Computed values

1. Cs4IrRhBr10 (space group I4/mmm, no. 139): PET-OMat-S (machine-learned potential) (remark: doubtful: the cell and its end members may not have kept one structure) enthalpy of mixing ΔH_mix from the P4/mmm end members Cs2RhBr5 and Cs2IrBr5 -1.465 meV atom⁻¹